With r2SCAN+rVV10, we obtain for the (101) BaAg2SiS4 surface (I222) a surface formation energy of 0.64 J/m². With r2SCAN+rVV10, we obtain for the (011) surface of Na2TeO3 (P21/c) a surface formation energy of 0.37 J/m². Calculations on the (210) Ru2ZrSi surface (Fm-3m) with r2SCAN meta-GGA yield a surface formation energy of 2.51 J/m². Calculations on the (0001) surface of SrSn2As2 (R-3m) with r2SCAN+rVV10 yield a surface formation energy of 0.35 J/m². Calculations on the (100) Ga4BiAs3 surface (P-43m) with r2SCAN+rVV10 yield a surface formation energy of 0.85 J/m². With r2SCAN meta-GGA, we obtain for the (130) CaGe4O9 surface (C2) a surface formation energy of 1.21 J/m². With r2SCAN meta-GGA, we obtain for the (10-11) Sn9Sb6OSe2 surface (P31m) (remark: may be polar) a surface formation energy of 0.32 J/m². Calculations on the (10-1) surface of Ca7AgZn8O16 (Pm) with r2SCAN meta-GGA (remark: may be polar) yield a surface formation energy of 1.01 J/m².